Compound  Symmetry  System  Theory  Mean electronic relative permittivity  Long-wavelength refractive index (mean over directions)
ScInNb2O8  P2, monoclinic  1 + 1 superlattice  DFT-PBEsol  5.993  2.448